Calculated properties

formula & symmetry & system & functional & remark & result \\
\hline
AlZr3N2 & P63/mmc & - & DFT (r2SCAN) & - & E$_{surf}$ for the lowest-energy termination of the most easily formed face 1.65 J/m^2; Φ (lowest-energy face, lowest-energy termination) 3.34 eV \\
Cu2InAlSeS3 & P1 & Li on In's site & r2SCAN, against HSE06's band edges & - & acceptor level above the VBM 0.05 eV; ionization energy of the deepest defect level, measured from the nearer band edge 0.43 eV \\
magnesium dimolybdate & No. 14 & - & DFT (r2SCAN) & - & ΔE$_{f}$ -2.3 eV per atom \\
liberite (lithium beryllium silicate) & - & - & G0W0 with the Bethe-Salpeter equation (from r2SCAN) & estimated for the indirect exciton, with the direct one at 8.94 eV & computed optical band gap (G0W0-BSE) 8.64 eV \\
Y$_{16}$CoSe$_{15}$S$_{16}$ & No. 1 & - & DFT (r2SCAN) & the magnetic order is undecided & net magnetization 0.0 μ_B/atom \\
SrZnSnSe4 & Fdd2 & - & DFT (r2SCAN) & - & mean atomic volume 28 Å³/atom \\
scandium selenide Sc$_{6}$Se$_{5}$ & No. 12 & (131) surface plane & r2SCAN+rVV10 & - & surface energy γ 0.6 J/m^2 \\
In7AlSb8 & F-43m & (110) surface & r2SCAN+rVV10 & - & depth of the conduction band minimum below the vacuum level in semilocal DFT 4.15 eV; semi-local DFT ionization potential (IP) 4.73 eV \\
hafnium titanium oxide Hf$_{3}$TiO$_{8}$ & No. 2 & - & DD-r2SCANH with spin-orbit coupling & - & DD-r2SCANH minimum direct gap minus fundamental gap 0.06 eV \\
mercury(II) metavanadate & No. 60 & - & DFT (r2SCAN) & - & ΔE$_{f}$ -2.0 eV per atom \\
SrSiN$_{2}$ & No. 14 & - & a search for surface states (r2SCAN) & - & computed band gap narrowing due to occupied surface states 0.00 eV \\
intermetallic Hf$_{2}$Co$_{3}$Ni$_{4}$ & No. 12 & - & DFT (r2SCAN) & - & highest magnetic moment on any atom 1.63 Bohr magnetons; magnetization 0.00 T; magnitude of the spin polarization at the Fermi level 0.00 %; FM stabilisation energy against the most favourable competing order -9 meV per magnetic atom \\
(0001) Bi$_{2}$SiSe$_{4}$ surface & No. 166 & - & r2SCAN+rVV10 & - & ionization potential (IP) 5.6 eV \\
barium copper oxide Ba$_{2}$CuO$_{3}$ & No. 71 & - & r2SCAN+rVV10 & - & ΔE$_{f}$ -2.3 eV per atom \\
(210) intermetallic SrPtSn surface & No. 62 & - & DFT (r2SCAN) & - & surface energy γ 0.8 J/m^2 \\
Cu7MgSb8F48 & Fm-3m & - & DFT (r2SCAN) & - & ΔE$_{f}$ -2.3 eV per atom \\